Simulation summary

Ni4Sb4Ti2Zr [I-42m]; r2SCAN (remark: doubtful); directionally averaged hole effective mass (harmonic mean) 0.828 m_e
Ag2Fr2Te4Ti [C222]; PBEsol (remark: doubtful); directionally averaged hole effective mass (harmonic mean) 0.715 m_e
BaSnPbO3 [Cc]; r2SCAN; directionally averaged hole effective mass (harmonic mean) 0.878 m_e; highest phonon frequency at q = 0 for the cell used in the calculation 590.8 cm^-1; alloy formation enthalpy from the C2/c parent compounds BaSn2O3 and BaPb2O3 -10.73 meV/atom
BaAu2SnSe4 [I222]; r2SCAN; directionally averaged hole effective mass (harmonic mean) 0.559 m_e
BaSrAlTaO6 [F-43m]; TASK (remark: doubtful); directionally averaged hole effective mass (harmonic mean) 1.203 m_e
Rb2CaCl4 [I4/mmm]; v2-sregTM; directionally averaged hole effective mass (harmonic mean) 2.663 m_e
magnesium metasilicate [R32]; BLYP; directionally averaged hole effective mass (harmonic mean) 2.977 m_e
Ba2CdF6 [Immm]; PBEsol (remark: doubtful); directionally averaged hole effective mass (harmonic mean) 4.543 m_e
GeHfO8Pb2 [Imm2]; LDA (remark: doubtful: the gap is so narrow that the bands may be inverted); directionally averaged hole effective mass (harmonic mean) 1.614 m_e
Cs2CaClI3 [Immm]; MS2 (remark: doubtful); directionally averaged hole effective mass (harmonic mean) 1.672 m_e
K3Tl2InI6 [Cm]; WC; directionally averaged hole effective mass (harmonic mean) 1.397 m_e; alloy formation enthalpy from the R3m parent compounds KTlI2 and KInI2 -0.027 meV/atom
AgBr4H2Rb [I222]; mTASK (remark: doubtful); directionally averaged hole effective mass (harmonic mean) 3.019 m_e